Computed values

| compound | space group | case | method | remark | result | measured |
|---|---|---|---|---|---|---|
| BaBeSi | P4/nmm | - | rev-vdW-DF2 | - | net moment 0.00 μB/atom | - |
| periclase (magnesia) | - | - | DD-r2SCANH | - | calculated band gap 8.78 eV | band gap 7.7 eV (approximate) |
| Rb2Si4O9 | P-1, triclinic | - | r2SCAN | - | density 2.51 g/cm³; energy above competing phases 47 meV/atom; cohesive energy 5.86 eV/atom | Rb2Si4O9 (amorphous): density 2.862 g/cm³ |
| Be2PdRh | Fm-3m, cubic | wavelength: 633, thickness: 10 | PBEsol, for the best-conducting or the mean polarisation | above a zero of ε1 at 5.44 eV that is too damped to count | energy of the lowest plasmon for the best-conducting or the mean polarisation 22.40 eV | - |